DFT results

HSE06 on r²SCAN+rVV10 geometries predicts that Y/Ta co-doped orthorhombic Pbcn Hf0.5Zr0.5O2 with 6.25% Y and 6.25% Ta on the cation sites (in-plane lattice fixed to the polar phase's (001) plane at -2% biaxial strain, most stable orientation of this phase, one Hf14Zr14Y2Ta2O64 special quasirandom structure) (remark: not checked against measurements) has a relative energy with respect to the ferroelectric Pca2_1 film of -23.8 meV per formula unit.
r²SCAN ΔSCF on HSE06 geometries predicts that a Ga atom (bonded to 1 H at 1.86 Å and 4 N at 1.97 to 2.02 Å; bonded to the added H; 5.8 Å into the Al0.25Ga0.75N from the interface at the metal face (0001) of Al0.25Ga0.75N) at interstitial H (charge -1; 5.1 Å into the Al0.25Ga0.75N from the interface at the metal face (0001) of Al0.25Ga0.75N) in a stack of Al0.25Ga0.75N/Si3N4 heterostructure formed on the polar surfaces of Al0.25Ga0.75N (remark: atoms' shifts narrowly missed their lab check; one small model of the interface) has a Ga 2p core-level shift relative to the mean binding energy inside defect-free Al0.25Ga0.75N of -0.71 eV.